kappa-Fe3AlC [Pm-3m] by MACE-MPA-0 (machine-learned potential) => shear modulus (Hill average) 118.3 GPa, Young's modulus (Hill average) 300.0 GPa, elastic constant C11 400.7 GPa, elastic constant C12 122.3 GPa, elastic constant C44 106.2 GPa, Poisson's ratio (Hill average) 0.268
ordered Sn0.5Si0.5Se2 [Fmm2, No. 42] by MACE-MPA-0 (machine-learned potential) => shear modulus (Hill average) 8.88 GPa, Young's modulus (Hill average) 22.19 GPa, Poisson's ratio (Hill average) 0.249, longitudinal speed of sound in a polycrystal 2.651 km/s, transverse speed of sound in a polycrystal 1.533 km/s, elastic Debye temperature 156.6 K